Simulation summary

Task: estimate the binary-encounter-Bethe (BEB) theory on G0W0 levels//ωB97X-D3(BJ) result for gaseous GeF4(NHMe2) (name: (dimethylamine)tetrafluorogermanium) (remark: not checked against measurements).
Answer: electron energy at the peak of the ionization cross section 98 eV

Task: estimate the binary-encounter-Bethe (BEB) theory on G0W0 levels//ωB97X-D3(BJ) result for gaseous AlH(SH) (name: hydrido(sulfanyl)aluminium) (remark: not checked against measurements).
Answer: electron energy at the peak of the ionization cross section 54 eV